Relaxed structures from a DFT study of interstitial Co at the 30° Shockley partial in Ge (Fd-3m)

They can include metastable forms and reference structures, such as a clean host or a free molecule. Learned potentials proposed many of the starting structures, and made any amorphous part.

The defect in the dipole's cell (CoGe576, charge -1, net moment 1.9 μB), relaxed in r2SCAN:
577
Lattice="21.4749 -19.7064 0.976 20.3655 19.7064 -0.8394 0 0 16.0607" pbc="T T T"
Ge 12.516 9.427 -0.335
Ge 28.772 10.251 -0.283
Ge 17.225 6.144 -0.158
Ge 26.494 6.962 -0.193
Ge 26.472 9.411 -0.199
Ge 14.859 10.231 -0.203
Ge 14.891 12.699 -0.173
Ge 21.942 2.86 -0.053
Ge 17.279 3.686 -0.09
Ge 24.244 3.685 -0.084
Ge 24.188 6.139 -0.137
Ge 19.546 6.959 -0.131
Ge 19.528 9.417 -0.142
Ge 21.847 10.234 -0.141
Ge 21.856 12.693 -0.109
Ge 17.229 13.517 -0.111
Ge 24.17 13.514 -0.14
Ge 24.208 15.971 -0.07
Ge 17.312 15.978 -0.014
Ge 19.642 16.809 -0.002
Ge 19.746 -0.417 0.085
Ge 15.199 0.405 0.076
Ge 22.045 0.404 0.06
Ge 12.935 -0.43 0.16
Ge 12.968 -2.901 0.29
Ge 26.874 -2.865 0.261
Ge 29.327 -6.952 0.422
Ge 10.747 -6.302 0.46
Ge 10.74 -3.896 0.46
Ge 31.676 -3.631 0.488
Ge 8.411 -7.025 0.584
Ge 31.669 -6.113 0.551
Ge 6.144 -2.895 0.704
Ge 34.046 -2.84 0.901
Ge 6.204 -0.41 0.878
Ge 3.949 0.427 0.977
Ge 41.304 -0.425 1.117
Ge 39.022 0.42 1.178
Ge 4.232 2.886 1.197
Ge 6.6 3.686 1.276
Ge 34.265 -0.388 1.351
Ge 6.647 6.153 1.366
Ge 34.56 3.778 1.499
Ge 34.581 6.213 1.54
Ge 8.996 6.939 1.58
Ge 32.259 2.994 1.71
Ge 29.958 7.005 1.663
Ge 29.943 9.445 1.691
Ge 11.35 10.259 1.652
Ge 9.601 -0.653 1.796
Ge 11.436 2.81 1.756
Ge 13.754 3.67 1.838
Ge 13.712 6.136 1.751
Ge 27.666 6.152 1.8
Ge 16.042 6.956 1.836
Ge 16.033 9.419 1.818
Ge 25.314 10.228 1.819
Ge 25.316 12.677 1.847
Ge 18.458 2.862 1.941
Ge 25.415 2.865 1.923
Ge 20.77 3.681 1.943
Ge 27.709 3.698 1.853
Ge 20.713 6.137 1.886
Ge 23.025 6.956 1.872
Ge 23.003 9.41 1.862
Ge 18.361 10.236 1.864
Ge 18.381 12.697 1.898
Ge 20.707 13.517 1.911
Ge 30.098 -0.406 2.025
Ge 25.548 0.41 2.014
Ge 20.767 15.975 1.995
Ge 23.086 16.807 1.967
Ge 16.285 -0.42 2.136
Ge 23.249 -0.418 2.058
Ge 11.75 0.384 2.141
Ge 18.585 0.408 2.091
Ge 18.768 -16.814 2.193
Ge 21.089 -15.985 2.17
Ge 21.139 -13.527 2.245
Ge 21.06 -3.691 2.206
Ge 16.416 -2.876 2.224
Ge 23.37 -2.873 2.209
Ge 16.525 -12.686 2.305
Ge 23.464 -12.708 2.261
Ge 16.524 -10.237 2.331
Ge 23.48 -10.247 2.291
Ge 18.835 -9.419 2.29
Ge 25.809 -9.433 2.34
Ge 18.81 -6.965 2.278
Ge 25.797 -6.969 2.318
Ge 14.171 -6.166 2.347
Ge 21.123 -6.147 2.265
Ge 14.125 -3.712 2.294
Ge 28.082 -3.682 2.307
Ge 28.125 -6.147 2.401
Ge 9.582 -3.009 2.435
Ge 30.407 -2.831 2.406
Ge 32.244 0.639 2.36
Ge 30.493 -10.281 2.51
Ge 11.895 -9.462 2.454
Ge 11.881 -7.023 2.479
Ge 32.85 -6.965 2.588
Ge 7.256 -6.217 2.611
Ge 7.279 -3.779 2.657
Ge 35.196 -6.166 2.795
Ge 7.577 0.375 2.802
Ge 35.244 -3.698 2.892
Ge 37.615 -2.896 2.966
Ge 2.839 -0.427 2.98
Ge 0.557 0.417 3.041
Ge 37.9 -0.437 3.175
Ge 35.642 0.4 3.271
Ge 7.8 2.824 3.264
Ge 35.699 2.886 3.446
Ge 10.176 6.078 3.624
Ge 33.427 7.016 3.567
Ge 10.171 3.582 3.691
Ge 31.098 3.884 3.681
Ge 31.091 6.291 3.685
Ge 12.512 6.934 3.734
Ge 12.518 9.416 3.688
Ge 28.788 10.238 3.729
Ge 26.504 6.969 3.817
Ge 26.478 9.419 3.814
Ge 14.854 10.239 3.812
Ge 14.877 12.711 3.842
Ge 14.95 2.855 3.89
Ge 28.869 2.889 3.857
Ge 17.272 3.678 3.929
Ge 24.25 3.685 3.928
Ge 17.219 6.138 3.861
Ge 24.198 6.14 3.875
Ge 19.541 6.955 3.886
Ge 19.527 9.415 3.873
Ge 21.847 10.234 3.874
Ge 21.864 12.693 3.905
Ge 17.217 13.518 3.909
Ge 24.182 13.514 3.874
Ge 24.233 15.972 3.943
Ge 28.905 0.419 3.996
Ge 21.948 2.863 3.959
Ge 17.271 15.979 3.999
Ge 19.61 16.807 4.013
Ge 19.791 -0.414 4.088
Ge 26.638 -0.414 4.072
Ge 15.073 0.402 4.125
Ge 22.088 0.409 4.062
Ge 22.221 -16.817 4.168
Ge 17.635 -15.979 4.224
Ge 24.56 -15.988 4.191
Ge 17.586 -3.695 4.231
Ge 24.553 -3.696 4.236
Ge 19.885 -2.869 4.199
Ge 12.766 -0.456 4.239
Ge 17.671 -13.522 4.292
Ge 24.62 -13.527 4.271
Ge 19.986 -12.702 4.263
Ge 26.959 -12.716 4.339
Ge 19.992 -10.244 4.293
Ge 15.365 -9.421 4.349
Ge 22.311 -9.427 4.296
Ge 15.343 -6.972 4.342
Ge 22.29 -6.969 4.281
Ge 24.611 -6.154 4.308
Ge 17.648 -6.149 4.286
Ge 12.97 -2.903 4.312
Ge 26.868 -2.864 4.271
Ge 13.066 -10.261 4.431
Ge 26.985 -10.246 4.362
Ge 29.335 -6.949 4.435
Ge 29.324 -9.432 4.488
Ge 10.699 -6.173 4.484
Ge 31.674 -6.096 4.546
Ge 10.683 -3.71 4.493
Ge 31.689 -3.603 4.476
Ge 8.407 -7.022 4.599
Ge 6.19 -2.926 4.712
Ge 6.404 -0.46 4.825
Ge 34.078 -2.859 4.899
Ge 4.104 0.407 4.942
Ge 32.314 0.636 4.928
Ge 41.237 -0.427 5.171
Ge 38.954 0.415 5.242
Ge 4.255 2.877 5.201
Ge 34.455 -0.423 5.252
Ge 6.615 3.678 5.271
Ge 6.657 6.148 5.37
Ge 34.586 3.778 5.474
Ge 34.591 6.215 5.545
Ge 32.291 2.992 5.587
Ge 9.002 6.939 5.59
Ge 29.948 7.025 5.728
Ge 29.94 9.459 5.733
Ge 11.346 10.269 5.663
Ge 11.404 2.792 5.787
Ge 13.702 6.121 5.774
Ge 27.659 6.16 5.821
Ge 16.029 9.417 5.83
Ge 25.314 10.224 5.835
Ge 30.262 -0.366 5.923
Ge 25.409 2.87 5.943
Ge 13.737 3.651 5.861
Ge 27.7 3.707 5.859
Ge 20.716 6.137 5.898
Ge 16.034 6.95 5.852
Ge 23.028 6.955 5.883
Ge 23.003 9.408 5.876
Ge 18.36 10.232 5.878
Ge 18.384 12.693 5.908
Ge 25.31 12.672 5.869
Ge 20.71 13.516 5.921
Ge 18.464 2.863 5.954
Ge 20.773 3.682 5.957
Ge 20.764 15.975 5.997
Ge 23.09 16.808 5.97
Ge 16.323 -0.421 6.102
Ge 23.219 -0.417 6.103
Ge 18.613 0.409 6.075
Ge 25.508 0.415 6.073
Ge 18.755 -16.817 6.214
Ge 21.079 -15.985 6.191
Ge 21.05 -3.692 6.217
Ge 16.423 -2.876 6.232
Ge 23.355 -2.872 6.215
Ge 21.133 -13.526 6.263
Ge 16.531 -12.682 6.314
Ge 23.459 -12.703 6.279
Ge 16.525 -10.234 6.345
Ge 23.48 -10.242 6.307
Ge 18.836 -9.418 6.306
Ge 18.808 -6.965 6.297
Ge 25.803 -6.961 6.331
Ge 21.119 -6.147 6.282
Ge 14.133 -3.714 6.316
Ge 28.093 -3.661 6.313
Ge 11.576 0.358 6.265
Ge 11.895 -9.46 6.442
Ge 25.81 -9.426 6.357
Ge 11.886 -7.025 6.443
Ge 14.177 -6.167 6.356
Ge 28.135 -6.132 6.409
Ge 30.427 -2.801 6.392
Ge 30.494 -10.281 6.524
Ge 32.838 -6.951 6.598
Ge 7.25 -6.225 6.634
Ge 9.55 -2.999 6.586
Ge 7.258 -3.789 6.707
Ge 35.184 -6.161 6.819
Ge 35.222 -3.693 6.928
Ge 2.905 -0.425 6.935
Ge 7.391 0.413 6.928
Ge 37.586 -2.889 6.993
Ge 0.621 0.416 7.007
Ge 37.764 -0.419 7.233
Ge 9.53 -0.647 7.261
Ge 35.469 0.449 7.339
Ge 7.764 2.847 7.298
Ge 35.659 2.916 7.467
Ge 10.167 6.084 7.644
Ge 33.431 7.016 7.576
Ge 10.152 3.591 7.714
Ge 31.147 3.72 7.663
Ge 31.134 6.176 7.684
Ge 12.505 6.939 7.749
Ge 12.515 9.423 7.699
Ge 28.772 10.253 7.749
Ge 26.493 6.963 7.836
Ge 26.472 9.412 7.832
Ge 14.855 10.237 7.826
Ge 29.063 0.454 7.943
Ge 14.966 2.853 7.903
Ge 28.864 2.9 7.861
Ge 17.28 3.686 7.942
Ge 24.243 3.687 7.945
Ge 17.225 6.144 7.874
Ge 24.188 6.14 7.893
Ge 19.547 6.959 7.901
Ge 19.528 9.417 7.889
Ge 21.847 10.234 7.89
Ge 14.884 12.708 7.851
Ge 21.856 12.692 7.922
Ge 17.224 13.518 7.916
Ge 24.171 13.513 7.891
Ge 26.755 -0.406 8.049
Ge 21.942 2.86 7.977
Ge 17.28 15.979 8.005
Ge 24.208 15.97 7.96
Ge 19.622 16.809 8.021
Ge 19.745 -0.416 8.117
Ge 15.199 0.405 8.108
Ge 22.044 0.405 8.092
Ge 22.236 -16.818 8.175
Ge 17.617 -15.982 8.242
Ge 24.572 -15.99 8.194
Ge 17.582 -3.692 8.249
Ge 24.536 -3.689 8.236
Ge 19.883 -2.871 8.218
Ge 12.935 -0.43 8.191
Ge 17.662 -13.524 8.309
Ge 24.625 -13.529 8.279
Ge 19.98 -12.704 8.28
Ge 26.965 -12.723 8.348
Ge 19.992 -10.245 8.309
Ge 22.312 -9.426 8.312
Ge 22.294 -6.967 8.295
Ge 17.638 -6.148 8.304
Ge 24.615 -6.149 8.32
Ge 12.97 -2.9 8.322
Ge 26.846 -2.86 8.259
Ge 26.986 -10.251 8.375
Ge 13.05 -10.244 8.445
Ge 15.36 -9.427 8.364
Ge 15.333 -6.977 8.36
Ge 29.325 -6.948 8.45
Ge 29.322 -9.432 8.501
Ge 10.747 -6.302 8.492
Ge 10.741 -3.895 8.493
Ge 31.648 -3.594 8.486
Ge 8.411 -7.023 8.616
Ge 31.66 -6.089 8.561
Ge 6.144 -2.896 8.735
Ge 34.021 -2.842 8.93
Ge 6.204 -0.411 8.91
Ge 3.948 0.427 9.009
Ge 41.306 -0.426 9.141
Ge 39.024 0.416 9.199
Ge 4.232 2.886 9.228
Ge 34.291 -0.396 9.342
Ge 6.6 3.687 9.306
Ge 6.648 6.154 9.396
Ge 34.565 3.775 9.516
Ge 34.585 6.212 9.563
Ge 8.996 6.942 9.61
Ge 32.255 3.019 9.707
Ge 29.957 7.009 9.698
Ge 29.944 9.448 9.725
Ge 11.345 10.273 9.677
Ge 9.601 -0.653 9.828
Ge 11.436 2.81 9.787
Ge 13.712 6.136 9.783
Ge 27.665 6.157 9.831
Ge 16.032 9.424 9.846
Ge 13.755 3.67 9.87
Ge 27.708 3.705 9.881
Ge 20.714 6.137 9.917
Ge 16.041 6.959 9.865
Ge 23.026 6.955 9.903
Ge 23.004 9.409 9.893
Ge 18.36 10.239 9.894
Ge 25.315 10.227 9.851
Ge 18.378 12.7 9.926
Ge 25.315 12.676 9.878
Ge 20.704 13.519 9.94
Ge 30.092 -0.386 10.032
Ge 25.554 0.413 10.044
Ge 18.459 2.862 9.973
Ge 25.416 2.868 9.951
Ge 20.771 3.681 9.975
Ge 20.757 15.977 10.018
Ge 23.079 16.807 9.993
Ge 23.253 -0.416 10.089
Ge 18.586 0.408 10.124
Ge 18.766 -16.818 10.219
Ge 21.087 -15.987 10.198
Ge 21.062 -3.69 10.235
Ge 23.372 -2.871 10.235
Ge 16.287 -0.42 10.168
Ge 11.75 0.384 10.173
Ge 21.137 -13.528 10.275
Ge 16.526 -12.684 10.333
Ge 23.463 -12.71 10.291
Ge 23.477 -10.249 10.321
Ge 18.836 -9.418 10.32
Ge 18.811 -6.964 10.308
Ge 25.792 -6.972 10.347
Ge 21.124 -6.146 10.295
Ge 14.127 -3.712 10.326
Ge 28.015 -3.684 10.298
Ge 16.419 -2.876 10.257
Ge 32.265 0.652 10.268
Ge 16.525 -10.236 10.36
Ge 25.805 -9.435 10.37
Ge 14.172 -6.165 10.379
Ge 28.117 -6.145 10.425
Ge 30.307 -2.822 10.367
Ge 30.492 -10.278 10.539
Ge 11.895 -9.461 10.486
Ge 11.882 -7.022 10.511
Ge 9.582 -3.009 10.467
Ge 32.845 -6.946 10.604
Ge 7.256 -6.218 10.643
Ge 7.279 -3.78 10.688
Ge 35.193 -6.162 10.825
Ge 7.577 0.376 10.833
Ge 35.221 -3.694 10.926
Ge 37.601 -2.896 10.999
Ge 2.833 -0.426 11.011
Ge 0.55 0.417 11.072
Ge 37.906 -0.438 11.196
Ge 35.65 0.403 11.271
Ge 7.8 2.826 11.294
Ge 35.697 2.886 11.47
Ge 33.43 7.01 11.594
Ge 10.171 3.584 11.721
Ge 31.102 3.874 11.704
Ge 10.176 6.081 11.653
Ge 31.096 6.282 11.715
Ge 12.517 9.426 11.713
Ge 12.511 6.94 11.762
Ge 26.478 9.418 11.846
Ge 14.854 10.243 11.841
Ge 28.789 10.235 11.764
Ge 14.95 2.854 11.921
Ge 28.867 2.898 11.885
Ge 17.219 6.139 11.89
Ge 24.199 6.139 11.907
Ge 19.541 6.956 11.916
Ge 26.505 6.967 11.85
Ge 19.527 9.416 11.902
Ge 21.846 10.235 11.904
Ge 14.878 12.715 11.872
Ge 21.862 12.694 11.934
Ge 17.218 13.521 11.94
Ge 24.181 13.514 11.903
Ge 28.933 0.432 12.03
Ge 21.951 2.862 11.991
Ge 17.273 3.679 11.959
Ge 24.253 3.683 11.96
Ge 17.273 15.983 12.029
Ge 24.229 15.973 11.97
Ge 19.61 16.81 12.041
Ge 19.794 -0.414 12.119
Ge 26.658 -0.402 12.101
Ge 22.093 0.407 12.094
Ge 22.219 -16.817 12.198
Ge 17.634 -15.979 12.25
Ge 24.559 -15.988 12.22
Ge 19.892 -2.87 12.233
Ge 15.073 0.402 12.156
Ge 17.67 -13.522 12.32
Ge 24.62 -13.526 12.301
Ge 19.985 -12.702 12.293
Ge 19.992 -10.243 12.323
Ge 22.311 -9.427 12.326
Ge 22.29 -6.968 12.312
Ge 24.612 -6.153 12.34
Ge 17.649 -6.149 12.317
Ge 17.591 -3.696 12.263
Ge 24.549 -3.693 12.269
Ge 12.971 -2.904 12.344
Ge 26.859 -2.854 12.291
Ge 12.767 -0.457 12.269
Ge 26.96 -12.712 12.369
Ge 26.987 -10.241 12.391
Ge 15.366 -9.423 12.379
Ge 15.344 -6.973 12.373
Ge 31.552 -3.58 12.415
Ge 13.068 -10.265 12.461
Ge 29.327 -9.42 12.516
Ge 29.341 -6.932 12.462
Ge 10.7 -6.173 12.516
Ge 10.683 -3.711 12.524
Ge 8.408 -7.024 12.632
Ge 31.687 -6.067 12.571
Ge 6.187 -2.925 12.741
Ge 32.398 0.651 12.785
Ge 6.402 -0.459 12.855
Ge 34.172 -2.856 12.996
Ge 4.101 0.408 12.972
Ge 41.227 -0.424 13.204
Ge 4.255 2.878 13.231
Ge 34.564 -0.406 13.307
Ge 38.939 0.416 13.277
Ge 6.615 3.68 13.301
Co 32.254 -1.573 13.402
Ge 6.658 6.151 13.4
Ge 34.577 3.76 13.505
Ge 32.278 2.957 13.616
Ge 34.587 6.201 13.575
Ge 9.004 6.944 13.619
Ge 11.348 10.283 13.687
Ge 11.405 2.792 13.816
Ge 13.701 6.124 13.801
Ge 29.954 7.01 13.762
Ge 29.944 9.448 13.766
Ge 13.737 3.653 13.89
Ge 27.704 3.703 13.895
Ge 20.716 6.137 13.928
Ge 27.661 6.156 13.855
Ge 16.034 6.951 13.88
Ge 23.028 6.954 13.913
Ge 16.029 9.417 13.859
Ge 23.002 9.408 13.906
Ge 18.36 10.232 13.908
Ge 25.313 10.224 13.866
Ge 18.384 12.693 13.939
Ge 25.309 12.673 13.899
Ge 30.241 -0.393 13.977
Ge 18.464 2.863 13.984
Ge 25.413 2.867 13.977
Ge 20.774 3.682 13.987
Ge 20.71 13.518 13.951
Ge 20.767 15.977 14.025
Ge 23.091 16.809 13.999
Ge 16.324 -0.422 14.132
Ge 23.228 -0.418 14.135
Ge 18.614 0.409 14.105
Ge 25.521 0.411 14.107
Ge 18.75 -16.816 14.244
Ge 21.076 -15.986 14.221
Ge 21.131 -13.527 14.294
Ge 16.527 -12.689 14.344
Ge 23.457 -12.706 14.309
Ge 23.477 -10.245 14.337
Ge 18.834 -9.421 14.337
Ge 18.808 -6.966 14.328
Ge 21.12 -6.148 14.314
Ge 14.133 -3.716 14.346
Ge 21.058 -3.692 14.254
Ge 28.058 -3.674 14.341
Ge 16.423 -2.877 14.263
Ge 23.367 -2.873 14.258
Ge 11.576 0.359 14.295
Ge 16.523 -10.239 14.375
Ge 25.807 -9.432 14.387
Ge 25.8 -6.968 14.362
Ge 14.177 -6.169 14.386
Ge 28.131 -6.142 14.44
Ge 11.896 -9.465 14.472
Ge 11.886 -7.028 14.473
Ge 30.393 -2.875 14.493
Ge 30.496 -10.274 14.551
Ge 32.847 -6.932 14.632
Ge 9.548 -2.999 14.615
Ge 7.248 -6.224 14.664
Ge 7.255 -3.788 14.736
Ge 35.2 -6.161 14.86
Ge 35.293 -3.696 15.001
Ge 37.629 -2.882 15.044
Ge 2.901 -0.423 14.965
Ge 0.615 0.417 15.04
Ge 7.392 0.413 14.957
Ge 9.53 -0.646 15.29
Ge 37.752 -0.408 15.282
Ge 7.764 2.848 15.328
Ge 35.458 0.484 15.418
Ge 35.663 2.94 15.513
Ge 33.431 7.007 15.607
Ge 10.152 3.592 15.742
Ge 31.149 3.681 15.714
Ge 10.167 6.086 15.672
Ge 31.141 6.15 15.718
Ge 12.505 6.942 15.776
Ge 14.965 2.854 15.932
Ge 28.862 2.878 15.897
Ge 29.075 0.426 15.996
Ge 26.761 -0.414 16.09
Ge 22.233 -16.817 16.205
Ge 24.571 -15.991 16.224
Ge 19.883 -2.872 16.25
Ge 17.622 -15.974 16.276
Ge 17.664 -13.518 16.34
Ge 24.625 -13.529 16.309
Ge 19.982 -12.7 16.311
Ge 19.994 -10.243 16.34
Ge 22.313 -9.425 16.343
Ge 22.296 -6.966 16.327
Ge 17.637 -6.15 16.334
Ge 17.582 -3.694 16.28
Ge 24.555 -3.691 16.284
Ge 26.965 -12.725 16.379
Ge 26.986 -10.253 16.405
Ge 15.359 -9.431 16.395
Ge 15.332 -6.98 16.391
Ge 24.618 -6.15 16.353
Ge 13.049 -10.251 16.475
Ge 29.323 -9.435 16.532
